| Crystal | Symmetry | System | Method | Remark | Result |
|---|---|---|---|---|---|
| SrSnO3 | Cmcm | uniaxially strained by +1.6% along [100] | DFT (PBEsol) | - | lowest optical phonon at the zone centre (negative if imaginary) 86.84 cm⁻¹; mean electronic relative permittivity 4.428; long-wavelength refractive index (mean over directions) 2.104 |
| Cd5Se3Te2 | Imm2 | +1.6% biaxial strain in the (010) plane | PET-OMAD-S+D3(BJ) (machine-learned potential) | - | lowest optical phonon at the zone centre (negative if imaginary) 26.53 cm⁻¹ |
| Pb2CdI6 | P-31m | - | HSE06+D3 | - | lowest optical phonon at the zone centre (negative if imaginary) 16.90 cm⁻¹ |
| LaYPd2O5 | Pm | - | SevenNet-0 (machine-learned potential) | - | shear modulus (Hill average) 40.24 GPa; Young's modulus (Hill average) 108.7 GPa; highest zone-centre vibration of the computed cell 528.5 cm⁻¹; energy of mixing from La2Pd2O5 and Y2Pd2O5 in the P42/m structure 8.334 meV/atom; Poisson's ratio (Hill average) 0.350; longitudinal speed of sound in a polycrystal 4.964 km/s |
| InGa4P2Sb3 | R3m | - | DFT (PBEsol) | - | elastic constant C33 120.3 GPa; elastic constant C44 29.29 GPa; Poisson's ratio (Hill average) 0.264; Vickers hardness (empirical estimate) 4.959 GPa; longitudinal speed of sound in a polycrystal 4.432 km/s; transverse speed of sound in a polycrystal 2.510 km/s |
| InGa2Al2As5 | Cm | - | PET-OMat-S (machine-learned potential) | - | shear modulus (Hill average) 34.98 GPa; Young's modulus (Hill average) 87.84 GPa; Poisson's ratio (Hill average) 0.256; Vickers hardness (empirical estimate) 5.282 GPa; longitudinal speed of sound in a polycrystal 4.823 km/s; transverse speed of sound in a polycrystal 2.763 km/s |
| SrN3I | P21/m | - | DD-r2SCANH | - | calculated smallest direct gap 5.260 eV |
| Ti2WAl3 | Cmmm | - | DFT (PBEsol) | doubtful: the average over energy may be far from the value at the Fermi level itself, and can even change the other way | density of states within about 0.2 eV of the Fermi level 0.648 states/eV per atom |
| MgLu2Zn | P4/mmm | - | DFT (r2SCAN) | - | lowest optical phonon at the zone centre (negative if imaginary) 79.99 cm⁻¹; resistivity from phonons at 300 K (in the basal plane) 31.08 μΩ cm; resistivity from phonons at 300 K (along c) 26.53 μΩ cm; electron-phonon coupling constant λ 0.365; electrons' mean free path at 300 K 5.069 nm |
| ScGaAlN3 | P3m1 | uniaxially strained by -1% along [1-100] | DFT (r2SCAN) | without LO-TO splitting | highest zone-center phonon 730 cm-1 |
| AuSbTe | C2/c | - | DFT (r2SCAN) | doubtful: two programs disagree under PBEsol | volume 28.4 Å³/atom |
| As3Se2 | R-3m | - | hybrid DFT (HSE06) | doubtful: it relaxed to a cell whose proportions differ from the given one's by over 8% | density of states within about 0.2 eV of the Fermi level 0.352 states/eV per atom |